First-principles data

[LDA] Cd-substituted perovskite SrZrO3 (1 Cd on Sr sites per 8 formula units), σ = 0, Pm, pseudocubic axes sorted a ≤ b ≤ c (remark: the same calculation in r2SCAN+rVV10 missed its lab check; the cell is polar, so this may be a frozen ferroelectric's response): polar soft-mode frequency ω_SM along a = 153 cm⁻¹, soft-mode frequency along the b axis = 216 cm⁻¹, soft-mode wavenumber along c = 219 cm⁻¹, fractional soft-mode contribution to ε_ion along a = 0.11, fraction of the b-axis ionic permittivity due to the soft mode = 0.28, relative weight of the soft mode in the phonon part of the permittivity (E ∥ c) = 0.20